First-principles data

According to DFT (PBE), KLiCrO4 (space group P63, #173) has a ρ_calc of 2.35 g/cc, an energy relative to competing phases of -9 meV atom⁻¹ and an atomization energy per atom of 4.79 eV atom⁻¹.